Simulation summary

| Crystal | Space group | Functional | Normalized first moment of the occupied Se 4p projected density of states about the VBM [eV] |
|---|---|---|---|
| copper germanium selenide (Cu2GeSe3) | Cc, no. 9 | DFT (r2SCAN) | -4.12 |